Compound & System & Method & Remark & Result \\
\hline
amorphous SiO2 with 4.1 OH per nm² & etch step (*O)2SiF2 + HF(g) → (*O)SiF3 + *OH (HF breaking the Si-O back bond, with a neighbouring group of the surface as the proton's relay; once the site has reacted with 1 HF), at a site where one Si atom starts bonded to F at 1.57, F at 1.58, O at 1.59, O at 1.61 Å, 1.45 nm² cell & r2SCAN+rVV10 & this method missed its lab check on barriers; a lower path may exist; one patch of a glass that a learned potential made; one site of one small amorphous model; the surface is metastable, as it has a lower form & energy barrier from the adsorbed state 2.00 eV; transition-state energy relative to the separated reactants 1.33 eV; activation energy of the reverse reaction 1.82 eV \\
Si(001)-(2×1):H at an in-plane strain of −3.0% & reaction Si3H8(g) + H* → SiH3* + Si2H6(g) (exchange with a surface group; the molecule's Si atom gives one of its own H atoms to the leaving group, and takes the surface's) at a surface Si atom, 2.22 nm² cell & HSE06-D3(BJ)//r2SCAN+rVV10 & not checked against measurements; a higher saddle may lie on the way; a lower path may exist & energy barrier measured from the adsorbed state 1.99 eV; transition-state energy relative to the separated reactants 1.37 eV; barrier for the back reaction of the adsorbed products 2.13 eV; overall reaction barrier, maximum energy rise from any state to a subsequent state, including product desorption 1.99 eV \\